{"formula": "niobium oxynitride", "sg": "Pca2₁", "xc": "r2SCAN+rVV10", "shear modulus G [GPa]": 115, "elastic modulus (E) [GPa]": 297}
{"formula": "MgZn₂As₂", "sg": "P3̄m1", "xc": "r2SCAN+rVV10", "density [g/cc]": 5.39, "E_hull (compound itself excluded from the hull) [meV per atom]": -29, "crystal binding energy relative to isolated atoms [eV/atom]": 2.69}
{"formula": "zeta-V2O5", "sg": "C2/m", "xc": "r2SCAN+rVV10", "ΔE_f [eV/atom]": -2.48, "experiment": "V2O5 (Pmmn): formation enthalpy -1552 kJ/mol (298 K)"}
{"formula": "Hf₂Zr₃Pt₃", "sg": "P6₃/mcm", "xc": "isotropic Eliashberg theory in r2SCAN", "isotropic Eliashberg T_c [K]": 3.7}
{"formula": "copper tungstate", "sg": "P1̄", "xc": "r2SCAN+U", "remark": "the magnetic order is undecided", "net magnetization [μB/atom]": 0.06}
{"formula": "silicon dicarbide", "sg": "P4₃2₁2", "xc": "r2SCANh", "cell volume per atom [Å³ per atom]": 8.2}
{"formula": "Ti₃TaFe₂NiIrAs₄", "sg": "P222₁", "xc": "r2SCAN meta-GGA", "cell volume per atom [Å³ per atom]": 15.4}
{"formula": "Cs₂AlTi₂BO₈", "sg": "Pna2₁", "xc": "r2SCAN meta-GGA", "cell volume per atom [Å³ per atom]": 17.2}
{"formula": "K₂ZnSiS₄", "sg": "C2/c", "case": "(101̄) surface plane", "xc": "r2SCAN meta-GGA", "remark": "perhaps lowered by a distortion", "surface energy γ [J m⁻²]": 0.14}
{"formula": "MgNb₂Co₃Sb₃", "sg": "Imm2", "case": "temperature: 600, bands: hse06, carriers: holes, doping: 19", "xc": "AMSET without the carriers' screening of phonons (r2SCAN's bands fitted to HSE06's, with spin-orbit coupling)", "μ_h (AMSET, 600 K) [cm²/(V s)]": 10, "AMSET-calculated p-type mobility at 600 K along the axis with the second-highest mobility [cm²/(V s)]": 6, "ratio of POP to total scattering rate for holes in the pristine crystal at T = 600 K [%]": 92, "intrinsic hole–polar-phonon scattering rate at 600 K [per ps]": 92.0, "μ_h (p = 10¹⁹ cm⁻³, 600 K, AMSET) [cm²/(V s)]": 9, "AMSET electrical conductivity at 600 K for a hole concentration of 10¹⁹ cm⁻³ [S/cm]": 14}
{"formula": "ThMn₂Fe₂P₁₂", "sg": "C2/m", "xc": "r2SCAN meta-GGA", "cell volume per atom [Å³ per atom]": 14.3}
{"formula": "FeSbO4", "sg": "Cmmm", "case": "temperature: 300", "xc": "r2SCAN+U", "Γ_4ph/Γ_total of heat-carrying phonons at room temperature (r2SCAN+U, BTE) [%]": 4.1, "MFP above which phonons contribute half of κ_L at room temperature from the Boltzmann transport equation with r²SCAN+U [nm]": 57.6}
{"formula": "Cu4TiTeSe3", "sg": "R3m", "case": "temperature: 300", "xc": "r2SCAN meta-GGA", "lattice thermal conductivity along [001] at room temperature obtained by solving the BTE with r2SCAN force constants [W/m·K]": 3.18}
{"formula": "Cd2ZnAs6", "sg": "F222", "case": "temperature: 900, bands: hse06, carriers: holes, doping: 19", "xc": "phonons at Γ and the response to a field (r2SCAN+rVV10)", "static relative permittivity supplied to AMSET": 18.7, "effective polar optical phonon energy ħω_po [meV]": 13}
{"formula": "Si₂CTe", "sg": "P4̄2₁m", "xc": "HSE06 hybrid DFT", "computed VBM–CBM gap [eV]": 2.42}
{"formula": "FeCr₂Te₄", "sg": "C2/m", "case": "(301̄) surface plane", "xc": "r2SCAN meta-GGA", "E_vac − E_F [eV]": 4.95}